Computed values

Calculations on Sc2Au3In2 intermetallic (No. 166) (keeping the Sc2Rh3In2 lattice) with LDA yield a calculated band gap of 0.00 eV.
With DD-PBE0, we obtain for RbNaLi2S2 (rubidium sodium lithium sulfide) (No. 99) a calculated band gap of 4.16 eV.
Calculations on BAl4N2As3 (I-4m2) with HSE06 yield a calculated band gap of 0.00 eV.
Calculations on ZrIrCuAl intermetallic (No. 216) with LDA yield a calculated band gap of 0.00 eV.